Simulation summary

1. SrCoAs$_{2}$O$_{7}$ (P2$_{1}$/c, monoclinic): r²SCAN+U magnetic moment 0.0 Bohr magnetons per atom
2. CaZn$_{2}$F$_{6}$ (calcium zinc fluoride) (C2/m, monoclinic): DFT (r2SCAN) Zn 3d electron count per atom (filled states) 10, occupied Zn 3d band centre relative to the VBM -2.86 eV, F 2p electron count per atom (filled states) 5.8, occupied F 2p band centre relative to the VBM -2.55 eV
3. SnP$_{15}$ (tin phosphide) (P$\bar{1}$, triclinic): r²SCAN+rVV10 average Bader volume of Sn 25.7 Å^3, average Bader volume of P 21.1 Å^3
4. Fe2AlGe (P4/mmm): DFT (r2SCAN) magnetic moment 0.0 Bohr magnetons per atom